{"formula": "CsGe3NbO9", "sg": "R32", "xc": "DFT-r2SCAN", "net magnetic moment μ [μB per atom]": 0.0}
{"formula": "D019 Mg0.25Cd0.75", "sg": "P63/mmc", "xc": "DFT-r2SCAN", "net magnetic moment μ [μB per atom]": 0.0}
{"formula": "YThSb2", "sg": "R-3m", "xc": "DFT-r2SCAN", "net magnetic moment μ [μB per atom]": 0.0}
{"formula": "KNa2BP2", "sg": "C2/m", "xc": "r²SCAN+rVV10", "net magnetic moment μ [μB per atom]": 0.0}
{"formula": "Pt3Ga2Al3Si", "sg": "Imm2", "xc": "DFT-PBEsol", "net magnetic moment μ [μB per atom]": 0.0}
{"formula": "LiZn2O(BO3)", "sg": "Pc", "xc": "DFT-r2SCAN", "net magnetic moment μ [μB per atom]": 0.0}
{"formula": "Ag2SeO3", "sg": "P3", "xc": "rev-vdW-DF2", "net magnetic moment μ [μB per atom]": 0.0}
{"formula": "Li3Zn", "sg": "Fm-3m", "xc": "DFT-r2SCAN", "net magnetic moment μ [μB per atom]": 0.0}